Bi3SbSe2Te4, sheet by PBE+D3(BJ) (remark: doubtful) -> ionization potential 5.68 eV
LiB2C4 [Amm2], (010) surface, 11.8 Å film by PBEsol+D3 -> calculated band-gap energy 0.00 eV
KSbO2 [C2/c], (001) surface plane, 6.9-Å-thick slab by LAK -> conduction band minimum below the vacuum level 2.30 eV
beta-Si3N4 [P63/m], neutral Si vacancy, 28-atom cell, Si-rich by LDA -> defect formation enthalpy ΔHf 12.47 eV
Ag5CuGe2 [Pmm2], Zn substituting for Ge (site 1 of 2), 12.5% Zn by GGA-PBEsol -> lattice parameter a 4.570 Å, lattice constant b 5.700 Å, unit cell dimension c 4.906 Å, ⟨d⟩ from the doped site to its 12 NNs 2.792 Å, lattice volume change on a per-atom basis -0.688 %
CoCu5 [P2/m], (001) surface plane, 18.5-Å-thick slab by MEAM (force field) -> surface energy per unit area 1.19 J/m²
HfSn3S6Se2, 2D sheet by SCAN (remark: doubtful: it includes the strain energy of another functional's geometry) -> alloy formation energy referenced to the corresponding Sn2S3Se and Hf2S3Se sheets 43.03 meV atom⁻¹
TaNb3V2C6 [C2/m], neutral vanadium on the niobium site (site 1 of 2), 36-atom supercell by GGA-PBEsol -> average outward relaxation of the first-neighbor shell around the defect -0.049 Å, largest displacement of a host atom 0.055 Å
monoclinic GaAlO3, (100) surface plane, 11.8-Å-thick slab by HSE06@PBE -> ionization potential 8.18 eV
rock-salt LiCl [Fm-3m] by r²SCAN -> calculated lowest direct bandgap 7.441 eV; vs measured: band gap = 9.4 eV (rock salt, mostly low-temperature values)
ordered Cd0.5Zn0.5O [P3m1], N(O) center (next to 4 Zn), 1/16 substitution by r²SCAN -> total magnetization of the cell 1 Bohr magnetons, maximum atom-resolved spin moment 0.371 Bohr magnetons
PbSnSTe [R3m], (11-20) surface, 6.5 Å film by r²SCAN+rVV10 -> ionization potential 4.45 eV
Zn3S2Se [P3m1], (11-20) surface plane, 7.7-Å-thick slab by GGA-PBE -> calculated band-gap energy 2.32 eV
ordered Sn0.125Ge0.625Si0.25 [P3m1], Sb(Sn) center, 1/4 substitution by GGA-PBE -> lattice parameter a 4.104 Å, unit cell dimension c 13.46 Å, ⟨d⟩ from the doped site to its 4 NNs 2.642 Å, lattice volume change on a per-atom basis 0.457 %
Zn2InGaAl2O8 [C2/m] by GGA-PBEsol -> calculated band-gap energy 2.49 eV
In3P2Sb [Imm2], (010) surface plane, 6.5-Å-thick slab by PET-OMat-S (machine-learned potential) -> surface energy per unit area 0.57 J/m²